| formula | symmetry | system | theory | surface energy [J/m²] |
|---|---|---|---|---|
| indium(I) iodide (InI) | Cmcm | (100) surface plane, 7.1 Å thick film | PET-OMAD-S (machine-learned potential) | 0.23 |